Computed values

Q: What does r²SCAN give for ordered CdS₀.₂₅Se₀.₇₅ (R3m) (-2% biaxial strain in the (0001) plane)?
A: The energy relative to the unstrained cell is 6.246 meV/atom and the mean in-plane stress, positive in tension is -1.805 GPa.

Q: What does PET-OMAD-S+D3(BJ) (machine-learned potential) give for KLiO (Cmce) (+0.75% shear strain between [100] and [010])?
A: The energy relative to the unstrained cell is 0.005 meV/atom and the shear stress is 0.027 GPa.